Computed values

| formula | symmetry | system | theory | remark | result |
|---|---|---|---|---|---|
| Cd<sub>2</sub>ZnS<sub>3</sub> | Cc, monoclinic | - | DD-RSH-CAM with spin-orbit coupling | - | computed bandgap 3.03 eV |
| Fe<sub>14</sub>AlGe | Cmmm, orthorhombic | F at an interstitial site | r2SCAN meta-GGA | - | binding energy of a single interstitial F atom 0.22 eV; relaxation volume of one F interstitial 14.5 Å³; F-induced change in net cell magnetic moment (one atom added) 1.68 μ_B |
| In24Al7SbN32 | P1 | - | r2SCANh | - | bandgap calculated with spin–orbit coupling (SOC) 0.85 eV; crystal density 6.40 g/cm3; energy above the convex hull of competing phases 94 meV atom⁻¹ |
| KZn₄Sb₃O₁₂ | R3 | - | r2SCAN meta-GGA | - | surface oxygen vacancy formation energy 1.44 eV |
| InPS<sub>4</sub> | I-4, tetragonal | - | G₀W₀@r2SCAN | - | computed E<sub>g</sub>,dir − E<sub>g</sub> (G0W0, no excitonic effects) 0.19 eV |
| AcH<sub>2</sub>I | P-3m1, trigonal | N incorporated on the H sublattice | the study of a defect (r2SCAN+rVV10, against HSE06's band edges) | - | ΔE<sub>f</sub> of the defect at midgap under optimal growth conditions for its formation 1.55 eV |
| LiTlSe | P4/nmm, tetragonal | H at an interstitial site | the study of a defect (r2SCAN+rVV10, against HSE06's band edges) | - | ΔE<sub>f</sub> of the defect at midgap under optimal growth conditions for its formation 1.26 eV |
| pyrochlore Lu<sub>2</sub>V<sub>2</sub>O<sub>7</sub> | - | He at an interstitial site | r2SCAN meta-GGA | - | binding energy of a single interstitial He atom -1.39 eV; relaxation volume of one He interstitial 5.0 Å³; He-induced change in net cell magnetic moment (one atom added) 0.00 μ_B |
| BaMnCuAs<sub>2</sub> | I-4m2, tetragonal | (001) surface, slab: large | learned potential, on a structure that it relaxed and DFT didn't | - | machine-learning force field (MLFF) adsorption energy ΔE<sub>ads</sub> of O at a geometry relaxed only with the MLFF 0.222 eV |
| YSc2N3 | C2/m | - | HSE06 hybrid DFT | - | computed bandgap 0.97 eV |
| ordered Sr<sub>0.5</sub>Ca<sub>0.5</sub>TiO<sub>3</sub> | Amm2, orthorhombic | - | HSE06 hybrid DFT | - | V/N 11.8 Å^3/atom |
| Bi<sub>3</sub>Te<sub>2</sub>Se | P-3m1, trigonal | neutral Se vacancy, Se-rich | r2SCAN+rVV10 | - | defect formation energy 2.33 eV |
| Ba4Ir6O19 | I23 | - | r2SCAN meta-GGA | - | V/N 14.5 Å^3/atom |
| GdO(NO<sub>2</sub>) | Cmme, orthorhombic | - | HSE06 hybrid DFT | - | computed bandgap 3.71 eV |
| Pb7In16SnO40 | Fmm2 | - | r2SCAN meta-GGA | - | E<sub>form</sub> -1.51 eV atom⁻¹ |
| NiRh3Cd2 | R-3m | (01-15) surface, no spin | r2SCAN meta-GGA | - | work function φ 4.60 eV |
| Mg4RhAg3 | P4/mmm | - | r2SCAN+rVV10 | - | E<sub>form</sub> -0.28 eV atom⁻¹ |
| silicon monoselenide | I4<sub>1</sub>/amd, tetragonal | - | HSE06 hybrid DFT | - | computed bandgap 1.66 eV |
| CsI<sub>5</sub> | Cmcm, orthorhombic | (201) surface | r2SCAN+rVV10 | - | surface energy per unit area 0.13 J/m2 |
| Cu<sub>4</sub>ZrTe<sub>4</sub> | I-42m, tetragonal | - | r2SCAN+rVV10 | - | magnetic moment 0.00 Bohr magnetons per atom |
| AgZn<sub>3</sub>InS<sub>5</sub> | P1, triclinic | - | derived from a search for surface states (r2SCAN) | may differ on a face or cut of like energy; a learned potential puts a cut that couldn't be used 0.09 J/m² lower | surface band gap as a percentage of the bulk gap at the semi-local level 86 % |
| Th2Mg3Cd | P63/mmc | (11-22) surface | r2SCAN+rVV10 | - | work function φ 3.52 eV |
| InAsO<sub>3</sub> | Pnma, orthorhombic | - | HSE06 with spin-orbit coupling | - | HSE06 direct–fundamental gap difference including SOC 0.14 eV; SOC-induced band gap narrowing (HSE06) 0.01 eV |
| Zn<sub>2</sub>NiSeO<sub>6</sub> | R3, rhombohedral | - | r2SCAN+U | - | crystal density 6.05 g/cm3; energy above the convex hull of competing phases 59 meV atom⁻¹ |
| Cs<sub>10</sub>SbAsS<sub>8</sub>Cl<sub>4</sub> | Imm2, orthorhombic | - | HSEsol | - | V/N 39.4 Å^3/atom |
| double perovskite La<sub>2</sub>MgSnO<sub>6</sub> | - | - | HSE06 hybrid DFT | - | computed minimum direct band gap 6.07 eV; bandgap calculated with spin–orbit coupling (SOC) 5.81 eV; crystal density 6.63 g/cm3; energy above the convex hull of competing phases 1 meV atom⁻¹ |
| bismuth triazide | P-1, triclinic | (010) surface | HSE06, as a correction to r2SCAN+rVV10 | - | HSE06 ionization potential 7.49 eV; electron affinity χ calculated with HSE06 4.49 eV |
| AlHf<sub>3</sub>N<sub>4</sub> | Pm-3m, cubic | (310) surface | r2SCAN+rVV10 | - | surface energy per unit area 1.53 J/m2 |
| ScSbS<sub>3</sub> | P2<sub>1</sub>/m, monoclinic | - | r2SCAN+rVV10 | - | E<sub>form</sub> -1.21 eV atom⁻¹ |
| Pr<sub>2</sub>AlTe | Cmcm, orthorhombic | - | HSE06 hybrid DFT | 4f levels left out | computed bandgap 0.00 eV |
| LaY<sub>7</sub>O<sub>12</sub> | C2/c, monoclinic | - | G₀W₀@r2SCAN | - | computed G0W0 band gap 6.07 eV |
| LuTa<sub>3</sub>O<sub>9</sub> | P2<sub>1</sub>/m, monoclinic | Zn at an interstitial site | the study of a defect (r2SCAN, against HSE06's band edges, with one trapped carrier's self-interaction removed) | - | ΔE<sub>f</sub> of the defect at midgap under optimal growth conditions for its formation -2.08 eV; formation energy of the interstitial with the Fermi level at midgap, referenced to the pure element -2.08 eV |